Computed values

## Si: silicon with 3 N added, in charge state +1, structure 584bba
PBEsol results
relative energy (starting structure = 0): -2.63 eV